Computed values

Formula & Symmetry & System & Method & Remark & Principal value of A(⁵⁷Fe) closest to zero [MHz] & ⁵⁷Fe hyperfine principal value of intermediate magnitude [MHz] & Principal ⁵⁷Fe hyperfine coupling constant of largest magnitude [MHz] & Core-polarization contribution to the ⁵⁷Fe isotropic hyperfine coupling constant [MHz] \\
\hline
β-Ga2O3 & C2/m & Al on Ga's site next to Fe on Ga's site, charge 0, spin 5/2, on the Ga site with 6 O at a mean 2.00 Å and the Ga site with 6 O at a mean 2.00 Å, about C1 symmetry, nucleus: Fe with 6 O at 1.96 to 2.14 Å, part of the defect and with the most spin & HSE06 & transition-metal guests' couplings missed their lab check; the orbital term is left out, and may be large & -20.5 & -20.8 & -20.8 & -30.0 \\